Calculated properties

formula & system & functional & remark & vertical ionization energy [eV] & EA_vert [eV] & adiabatic electron affinity (EA_a) [eV] & anion vertical electron detachment energy (VEDE) [eV] \\
\hline
gaseous CoCl2(SMe2) & name: dichloro(dimethyl sulfide)cobalt & PBE0-D3(BJ)//ωB97X-D3(BJ) & not checked against measurements & 8.97 & 1.53 & 1.64 & 1.78 \\